{"formula": "tetragonal Cd₂MgS₂Se", "sg": "I4̄m2, No. 119", "case": "cell parameters taken from MgZn₂S₂Se", "xc": "PBEsol", "electron effective mass [m₀]": 0.17}
{"formula": "K2MgI4", "sg": "I4/mmm", "xc": "BLYP", "electron effective mass [m₀]": 0.44}
{"formula": "ScPO4", "sg": "P21/c", "xc": "r2SCAN", "electron effective mass [m₀]": 1.48}
{"formula": "trigonal HfMn₂O₆", "sg": "P3̄1m, No. 162", "xc": "r2SCAN+rVV10", "remark": "not the ground state; doubtful", "electron effective mass [m₀]": 1.94}